Simulation summary

Compound  Symmetry  Case  Method  a$_{iso}$(¹⁴N) [MHz]  Nitrogen-14 anisotropic hyperfine parameter (A∥ − a)/2 [MHz]  ¹⁴N quadrupole coupling constant e²qQ/h [MHz]  net spin within the atom's Voronoi cell [electrons]
beta-Si$_3$N$_4$  P6$_3$/m  substitutional Pt on the Si site, charge -1, spin 1/2, about C1 symmetry, nucleus: N with 2 Si at 1.71 to 1.72 Å and 1 Pt at 2.04 Å, 2.04 Å from the atom with the most spin  DD-PBE0 on HSE06 geometries  7.25  1.95  -3.71  0.032